First-principles data

Ga2SiSe (I-42d), Se on Ga's site, in the growth that favours it most by r2SCAN with HSE06 band edges -> defect formation energy E^f for a mid-gap Fermi level 2.30 eV